compound & space group & system & theory & calculated largest energy gap near the Fermi level [eV] & calculated E$_{gap}$ (HOMO-LUMO) [eV] & measured \\
\hline
ZnLaMg$_{2}$P$_{3}$ & P6$_{3}$/mmc & - & HSE & 1.124 & 1.124 & - \\
CuAlS2 & P-4m2 & Te substituting for S, 1 in 32 & GGA-PBEsol & 1.317 & 1.317 & undoped CuAlS2 (chalcopyrite, I-42d): band gap 3.5 eV \\